DFT results

| crystal | symmetry | case | theory | remark | result |
|---|---|---|---|---|---|
| delta-tantalum nitride | Fm-3m, #225 | dilute solid solution of aluminum | r²SCAN | it replaces Ta; with a chemical potential of -0.6 eV for the replaced atom | heat of solution from its element -1.84 eV |
| Nb | Im-3m | dilute Ga solute | r²SCAN | it replaces Nb | heat of solution from its element -0.78 eV; heat of solution at saturation 0.35 eV; change of volume -3.2 Å³ per solute atom; strongest binding with a neighbouring vacancy 0.41 eV |